First-principles data

Formula	Case	Method	Remark	Cross section at the 1st of 2 maxima in the O K-edge NEXAFS spectrum [Mb]	Cross section at the 2nd of 2 maxima in the O K-edge NEXAFS [Mb]
amorphous In-Ga-Zn oxide (In:Ga:Zn = 2:3:1)	O atom (of a hydroxyl; neighbours Ga at 1.91 Å (which has 4 O), Ga at 1.98 Å (5 O), In at 2.50 Å (6 O); H at 0.983 Å; 0.98 Å from the defect) at interstitial H (charge +1; as a hydroxyl; nearest metals Ga at 2.4 Å, Ga at 2.5 Å, Ga at 2.8 Å, Ga at 2.8 Å and In at 3.2 Å), 1 eV broadening, energy scale calibrated to ZnO's measured peak	r2SCAN with a full core hole	not checked against measurements; a learned potential made the glass	1.32	1.36